Simulation summary

Task: estimate the r2SCAN molecular dynamics result for the Ga recoil in GaSb [F-43m, no. 216] (bonded to 4 Sb, 144-atom cell at 0 K, kicked about 3° off [100], 53° from pointing at a bonded neighbour, on a line that passes 2.0 Å from the Sb atom 4.7 Å ahead) (remark: not checked against measurements).
Answer: excess energy of the relaxed damaged cell over the undamaged cell following a recoil of 13.1 eV 1.40 eV and excess energy of the relaxed damaged cell over the undamaged cell following a recoil of 14.3 eV 4.17 eV

Task: estimate the r2SCAN molecular dynamics result for the Ga recoil in ordered In0.5Ga0.5As (CuAu-ordered zinc blende structure, bonded to 4 As, 144-atom cell at 0 K, kicked about 3° off [001], 55° from pointing at a bonded neighbour, on a line that passes 1.9 Å from the As atom 4.6 Å ahead) (remark: not checked against measurements).
Answer: excess energy of the relaxed damaged cell over the undamaged cell following a recoil of 14.3 eV 5.06 eV

Task: estimate the r²SCAN result for a recoiling Te atom in Sb2Te3 (tetradymite structure, bonded to 3 Sb, 140-atom cell at 0 K, at r2SCAN+rVV10's lattice, kicked along [-1 0.34 0.66 -0.45], 100° from pointing at a bonded neighbour, on a line that passes 1.7 Å from the Te atom 3.5 Å ahead, one trajectory after a recoil of 17.2 eV) (remark: not checked against measurements).
Answer: stored energy E_stored of the displacement damage after structural relaxation 2.71 eV

Task: estimate the r2SCAN molecular dynamics result for the Si recoil in N2OSi2 (sinoite structure, axes c < b < a, bonded to 3 N and 1 O, 200-atom cell at 0 K, kicked along [0.15 0.22 -1], 48° from pointing at a bonded neighbour, on a line that passes 0.8 Å from the N atom 3.1 Å ahead) (remark: not checked against measurements).
Answer: excess energy of the relaxed damaged cell over the undamaged cell following a recoil of 61.6 eV 6.67 eV

Q: What does RPBE on r2SCAN geometries give for the S recoil in MoS2 (2H polytype, bonded to 3 Mo, 150-atom cell at 0 K, at r2SCAN+rVV10's lattice, kicked about 3° off the line of one of its bonds, towards that neighbour, 3° from pointing at a bonded neighbour, 47° from the c axis, on a line that passes 0.1 Å from the Mo atom 2.4 Å ahead, one trajectory after a recoil of 24.8 eV) (remark: not checked against measurements)?
A: The stored energy E_stored of the displacement damage after structural relaxation is 5.89 eV.

Q: What does r2SCAN molecular dynamics give for the P recoil in InP [F-43m, no. 216] (bonded to 4 In, 144-atom cell at 0 K, kicked about 3° off [100], 52° from pointing at a bonded neighbour, on a line that passes 1.9 Å from the In atom 4.5 Å ahead) (remark: not checked against measurements)?
A: The excess energy of the relaxed damaged cell over the undamaged cell following a recoil of 10.9 eV is 5.86 eV and the excess energy of the relaxed damaged cell over the undamaged cell following a recoil of 11.9 eV is 6.03 eV.

Task: estimate the HSE06 on r2SCAN geometries result for the B recoil in BN [F-43m, no. 216] (bonded to 4 N, 184-atom cell at 0 K, kicked along [-1 0.15 0.55], 46° from pointing at a bonded neighbour, on a line that passes 0.7 Å from the N atom 2.9 Å ahead, one trajectory after a recoil of 97.2 eV) (remark: not checked against measurements).
Answer: stored energy E_stored of the displacement damage after structural relaxation 15.41 eV

Q: What does HSE06 on r2SCAN geometries give for a recoiling O atom in InGaZnO4 (layered, Ga/Zn-ordered structure, axes b < a < c, bonded to 2 Ga and 2 Zn, 182-atom cell at 0 K, kicked along [0.73 1 0.09], 38° from pointing at a bonded neighbour, on a line that passes 0.5 Å from the O atom 3.2 Å ahead, one trajectory after a recoil of 15.7 eV) (remark: not checked against measurements)?
A: The stored energy E_stored of the displacement damage after structural relaxation is 5.95 eV.

Task: estimate the r2SCAN molecular dynamics result for the Se recoil in Se2W (2H polytype, bonded to 3 W, 150-atom cell at 0 K, at r2SCAN+rVV10's lattice, kicked along [-1 0.24 0.76 0.03], 38° from pointing at a bonded neighbour, on a line that passes 1.0 Å from the Se atom 3.1 Å ahead) (remark: not checked against measurements).
Answer: excess energy of the relaxed damaged cell over the undamaged cell following a recoil of 27.1 eV 6.87 eV and excess energy of the relaxed damaged cell over the undamaged cell following a recoil of 29.7 eV 6.86 eV

Q: What does r²SCAN give for a recoiling Al atom in AlN [P63mc] (wurtzite structure, bonded to 4 N, 192-atom cell at 0 K, kicked about 3° off [10-10], 59° from pointing at a bonded neighbour, on a line that passes 0.5 Å from the N atom 3.6 Å ahead, one trajectory after a recoil of 97.2 eV) (remark: not checked against measurements)?
A: The stored energy E_stored of the displacement damage after structural relaxation is 11.48 eV.